Compound; Space group; System; Functional; Remark; net spin magnetisation per cell [μB]; Maximum atom-resolved spin moment [μB]
In2Ga2SSe3; P3m1; Pb substituting for In (site 1 of 2), 25% Pb; B3LYP; doubtful; 0.125; 0.032
monoclinic Ga2Al3AsSb4; Cm; neutral Ga_{i} center, 30-atom supercell; PBE+D3(BJ); doubtful; 0.341; 0.015
Ca3PbF8; P4/mmm; Bi substituting for Pb, 1 in 4; HSE03; doubtful; 1; 0.168
EuB6; Pm-3m; neutral B vacancy, 28-atom cell; r2SCAN+D4; -; 26.31; 6.677